DD-r²SCANH with spin-orbit coupling predicts that Cs2TlBiF6 [Fm-3m] has an excess of the least direct gap over the band gap by DD-r2SCANH of 0.00 eV.
DD-r²SCANH with spin-orbit coupling gives NaSrCl3 [R-3] an excess of the least direct gap over the band gap by DD-r2SCANH of 0.00 eV.
DD-r²SCANH predicts that KH2PO4 [Fdd2] has an excess of the least direct gap over the band gap by DD-r2SCANH of 0.03 eV.
DD-r²SCANH with spin-orbit coupling gives ZrIBr [R3m] an excess of the least direct gap over the band gap by DD-r2SCANH of 0.71 eV.
DD-r²SCANH with spin-orbit coupling predicts that KCu2TaSe4 [Ama2] has an excess of the least direct gap over the band gap by DD-r2SCANH of 0.03 eV.
DD-r²SCANH gives Mg(HSO4)2·H2O [C2/c] an excess of the least direct gap over the band gap by DD-r2SCANH of 0.06 eV.
DD-r²SCANH with spin-orbit coupling gives ordered CsHg0.5Zn0.5F3 [R-3m] an excess of the least direct gap over the band gap by DD-r2SCANH of 0.00 eV.
DD-r²SCANH with spin-orbit coupling gives Mg2BeTeO6 [Pnma] an excess of the least direct gap over the band gap by DD-r2SCANH of 0.02 eV.
DD-r²SCANH predicts that Li2O [Fm-3m] has an excess of the least direct gap over the band gap by DD-r2SCANH of 0.53 eV.
DD-r²SCANH with spin-orbit coupling gives Na3AgBi2O6 [C2] an excess of the least direct gap over the band gap by DD-r2SCANH of 0.13 eV.
DD-r²SCANH with spin-orbit coupling gives RbInH2 [I4_1/amd] an excess of the least direct gap over the band gap by DD-r2SCANH of 0.00 eV.
DD-r²SCANH with spin-orbit coupling gives NbSiCl8 [C2/m] an excess of the least direct gap over the band gap by DD-r2SCANH of 0.00 eV.
DD-r²SCANH with spin-orbit coupling predicts that BaSO4 [P-1] has an excess of the least direct gap over the band gap by DD-r2SCANH of 0.00 eV.
DD-r²SCANH with spin-orbit coupling predicts that La3CuSnS7 [P6_3] has an excess of the least direct gap over the band gap by DD-r2SCANH of 0.02 eV.
DD-r²SCANH with spin-orbit coupling predicts that Ca7Se6Cl2 [Fm-3m] has an excess of the least direct gap over the band gap by DD-r2SCANH of 0.00 eV.
DD-r²SCANH with spin-orbit coupling gives Ba3SiO3 [I-42m] an excess of the least direct gap over the band gap by DD-r2SCANH of 0.00 eV.